First-principles data

tetragonal Pt$_3$Co$_3$Fe$_2$ (P-4m2), (001) biaxial strain, ε = -1.6% | CHGNet 0.3.0 (machine-learned potential) | total energy per atom referenced to zero strain 1.055 meV atom⁻¹ | ⟨σ$_∥$⟩ (tension positive) -0.816 GPa
ScBN2 (P-6m2) | LDA | DOS within ~0.2 eV of E$_F$ 0.369 states/eV per atom | mean Fermi velocity ⟨v$_F$⟩ 1.754 10⁵ m/s
cubic In$_2$Zn$_{12}$Ni$_7$Tm$_9$ (Fm-3m) | PBE | length of lattice vector a 13.13 angstrom
monoclinic SnMn$_3$Fe$_4$O$_{12}$ (C2/m) | PBE+U | largest on-site spin moment 4.280 μ_B